Compound & Space group & Case & Theory & Remark & Substitution energy E$_{sub}$ [eV] \\
\hline
NiSe & R-3m & Sb substituting for Ni, 1 in 14 & LDA & doubtful: it includes the strain energy of another functional's geometry & 1.0 \\